Simulation summary

We ran rev-vdW-DF2//r2SCAN+rVV10 on the reaction [C8H17S]* + HfCp(NMe2)3 → NMe2* + [C8H17S]Hf(C5H5)(NMe2)2 (HfCp(NMe2)3 = (cyclopentadienyl)tris(dimethylamido)hafnium) at a full inhibitor layer of 1-octanethiol (bound by OctSH → C8H17S* + ½ H2; 6.1 per nm²), less one molecule per cell, on clean (110) facet of W (in-plane cell area 1.48 nm²) (remark: not checked against measurements; an inhibitor lifts off the surface, over an unknown barrier; from a constrained structure, not a true saddle) and found that its transition-state energy (relative to the separated reactants) is 6.34 eV and its activation barrier (from the adsorbed state) is 6.87 eV.
We ran rev-vdW-DF2//r2SCAN+rVV10 on the reaction CoCp(CO)2 → Co(C5H5)(CO)* + CO* (CoCp(CO)2 = dicarbonyl(cyclopentadienyl)cobalt) at a full inhibitor layer of acetylacetone (enol) (bound by Hacac → C5H7O2* + ½ H2; 2.7 per nm²), less one molecule per cell, on clean (111) facet of Cu (in-plane cell area 1.48 nm²) (remark: not checked against measurements; an unconfirmed saddle; the inhibitors move aside, over an unknown barrier) and found that its transition-state energy (relative to the separated reactants) is -0.62 eV, its activation barrier (from the adsorbed state) is 0.25 eV and its shift of the transition-state energy by the inhibitor (inhibited less uninhibited surface, each at its best site) is -0.02 eV.
When the reaction [C4H9S]* + HfCl4 → Cl* + [C4H9S]HfCl3* at a full inhibitor layer of butanethiol (bound by BuSH → C4H9S* + ½ H2; 5.7 per nm²), less one molecule per cell, on (0001)-oriented Ru with a (2×2) superstructure of hcp-bound O (one O per four surface Ru atoms) (in-plane cell area 1.76 nm²) is calculated with optB88-vdW//r2SCAN+rVV10 (remark: not checked against measurements; the reference layer relaxed to a lower form; the top may be a constrained point on the way into the layer), the transition-state energy (relative to the separated reactants) is 1.61 eV.
We ran rev-vdW-DF2//r2SCAN+rVV10 on the reaction O-H* + Hf(NMe2)4 → O-Hf(NMe2)3* + HNMe2 (Hf(NMe2)4 = tetrakis(dimethylamido)hafnium) at a full inhibitor layer of benzotriazole (bound by benzotriazole + OH* → C6H4N3* + H2O; 4.2 per nm²) on amorphous HfO2 with 6.7 OH per 100 Å² of surface (in-plane cell area 1.19 nm²) (remark: not checked against measurements; a higher saddle may lie on the way; a surface atom is drawn up, over an unknown barrier; an unconfirmed saddle; one patch of a glass that a learned potential made) and found that its transition-state energy (relative to the separated reactants) is 2.51 eV, its activation barrier (from the adsorbed state) is 3.23 eV and its shift of the transition-state energy by the inhibitor (inhibited less uninhibited surface, each at its best site) is 4.18 eV.
We ran rev-vdW-DF2//r2SCAN+rVV10 on the reaction Mo(cht)(CO)3 → Mo(cht)(CO)2* + CO* (Mo(cht)(CO)3 = tricarbonyl(cycloheptatriene)molybdenum) at a full inhibitor layer of aniline (bound by aniline → C6H6N* + ½ H2; 4.5 per nm²) on bare TiN(100) surface (in-plane cell area 1.78 nm²) (remark: not checked against measurements; from a constrained structure, not a true saddle; the inhibitors move aside, over an unknown barrier) and found that its transition-state energy (relative to the separated reactants) is 4.64 eV, its activation barrier (from the adsorbed state) is 5.08 eV and its shift of the transition-state energy by the inhibitor (inhibited less uninhibited surface, each at its best site) is 5.22 eV.
When the reaction O-H* + MoCl5 → O-MoCl4* + HCl at a full inhibitor layer of benzoic acid (bound by PhCOOH + OH* → C7H5O2* + H2O; 3.4 per nm²), less one molecule per cell, on amorphous SiO2 with 4.1 OH per 100 Å² of surface (in-plane cell area 1.45 nm²) is calculated with r2SCAN+rVV10 (remark: not checked against measurements; one patch of a glass that a learned potential made; the slab has a lower form), the transition-state energy (relative to the separated reactants) is 0.35 eV, the activation barrier (from the adsorbed state) is 1.66 eV, the shift of the transition-state energy by the inhibitor (inhibited less uninhibited surface, each at its best site) is 0.76 eV, the reaction energy (from the separated reactants to the adsorbed products) is 0.00 eV and the reaction energy (from the separated reactants to the separated products) is 0.08 eV.